crystal & case & functional & remark & log10 of the ratio of the uptake rate on Mo(110) to that on HfO₂ at 250 °C \\
\hline
clean Mo(110) compared with amorphous HfO₂ with an OH density of 6.7 nm⁻² & initial uptake of MoCl5 after the inhibitor (dimethylamino)trimethylsilane (100 Pa; a layer with a one-molecule gap in each cell wherever it stays), at 10 Pa precursor & transition-state theory on optB88-vdW//r²SCAN+rVV10 (no better than guessing on published processes) & r2SCAN+rVV10 missed its lab check on sticking probabilities; first steps on ideal surfaces, not a film's selectivity; one patch of a glass that a learned potential made; this approach missed its lab check on selectivity; uptake on Mo(110) may be too high & 0.0 \\